DFT results

Task: estimate the r2SCAN+rVV10 result for a free-standing wurtzite (P6_3mc) AlN(0001) slab with 7 cation layers (2×2 cell of 33 Å², terminated by 3 OH⁻ (positive face) and 3 H⁺ (negative face), with 1 Al replaced by Lu in the surface cation layer at the positive face) (remark: not checked against measurements; includes a lasting rearrangement of the host).
Answer: mean effective coordination number of Lu 5.4, mean bond length of Lu 2.281 Å, mean Bader charge of Lu 2.03 e and mean change in the bond vectors far from the dopants 0.00 Å